First-principles data

Calculations on Cu migration by the vacancy mechanism in Ti3SiC2 (P63/mmc) (on Si's site, paired with a vacancy of Si) with DFT (r2SCAN) yield a Bader charge of Cu (at the transition state) of -0.84 e, a magnetic moment of Cu (at the transition state) of 0.0 μB, a relaxation volume (at the transition state) of 3.9 Å³, a shortest Cu-Ti distance (at the transition state) of 2.69 Å and a shortest Cu-Si distance (at the transition state) of 2.74 Å.
Calculations on a $\mathrm{Cu_{Ni}}$ center in nickel monosilicide (NiSi) (No. 62) with DFT (r2SCAN) yield a Bader charge of Cu of -0.25 e, a magnetic moment of Cu of 0.0 μB, a relaxation volume of 2.6 Å³, a shortest Cu-Si distance of 2.32 Å and a shortest Cu-Ni distance of 2.62 Å.
Calculations on an extra Cu atom in organosilicate glass (SiCOH) with two methyl groups to three Si (charge 0, mean over cells) with DFT (r2SCAN) (remark: the glass is a bond-switching model) yield a Bader charge of Cu (at the start of migration) of 0.48 e, a net spin moment (at the start of migration) of 1 μB, a distance from Cu to its nearest atom (at the start of migration) of 1.67 Å and a strain energy of the glass (at the start of migration) of 3.67 eV.
Calculations on Cu_i in amorphous Sc$_{2}$O$_{3}$ (charge state +1, averaged over cells) with DFT (r2SCAN) (remark: a learned potential made the glass) yield a Bader charge of Cu (at the start of migration) of 0.60 e, a net spin moment (at the start of migration) of 0 μB, a distance from Cu to its nearest atom (at the start of migration) of 1.81 Å and a strain energy of the glass (at the start of migration) of 0.81 eV.
Calculations on one copper atom on an unsupported 1H-MoS$_{2}$ monolayer with two neighbouring sulfur vacancies on the upper side (in its adsorbed configuration, reached from the upper face) with r2SCAN+rVV10 yield a Bader charge of Cu of 0.10 e, a Hirshfeld moment of Cu of 0.08 μB, a net spin moment of 1 μB and a shortest Cu-Mo distance of 2.57 Å.
Calculations on a surface Cu atom (bonded to 9 Cu, and to I and Zr of the adsorbate; 0.1 Å above the adsorbate-free surface's top heavy atom; one of 2 alike) beside intact adsorbed ZrI4 on clean (111) surface of copper (adsorbed at an areal density of 1.14/nm²) with r2SCAN on r2SCAN+rVV10 geometries yield a Bader charge of Cu (ground state) of 0.03 e and a Bader charge of Cu (with the core hole, counting its charge) of 0.54 e.
With DFT (r2SCAN), we obtain for a $\mathrm{Cu_{Al}}$ center in AlTiN$_{2}$ (No. 141) (ordered alloy) a Bader charge of Cu of 0.73 e, a magnetic moment of Cu of 0.0 μB, a relaxation volume of 2.6 Å³ and a shortest Cu-N distance of 2.08 Å.
With DFT (r2SCAN), we obtain for Nb-site Cu in amorphous NbN (avg. over sites) (remark: a learned potential made the glass) a Bader charge of Cu of 0.30 e, a Bader volume of Cu of 12.4 Å³, a magnetic moment of Cu of 0.0 μB and a distance from Cu to its nearest atom of 2.01 Å.
With DFT (r2SCAN), we obtain for interstitial Cu in NbC (Fm-3m) a Bader charge of Cu of 0.21 e, a magnetic moment of Cu of 0.0 μB, a relaxation volume of 15.4 Å³, a shortest Cu-C distance of 1.97 Å and a shortest Cu-Nb distance of 2.29 Å.
With DFT (r2SCAN), we obtain for Cu_i in amorphous La$_{2}$Si$_{2}$O$_{7}$ (charge state +1, averaged over cells) (remark: a learned potential made the glass) a Bader charge of Cu (at the transition state of migration) of 0.69 e, a net spin moment (at the transition state of migration) of 0 μB, a distance from Cu to its nearest atom (at the transition state of migration) of 1.90 Å and a strain energy of the glass (at the transition state of migration) of 1.19 eV.
With DFT (r2SCAN), we obtain for a single Cu atom inserted into an amorphous SiCN:H network with 21 at.% H (charge state 0, averaged over the lowest-energy site in each cell) (remark: the glass is a bond-switching model; charge or spin leaves the guest in some cells; the guest binds to a flaw of the glass in some cells) a Bader charge of Cu of 0.24 e and a net spin moment of 1 μB.
Calculations on an extra Cu atom in amorphous Ge2As3Se5 (charge +1, mean over cells) with DFT (r2SCAN) (remark: a learned potential made the glass) yield a Bader charge of Cu (at the transition state of migration) of 0.44 e, a net spin moment (at the transition state of migration) of 0 μB, a distance from Cu to its nearest atom (at the transition state of migration) of 2.38 Å and a strain energy of the glass (at the transition state of migration) of 0.43 eV.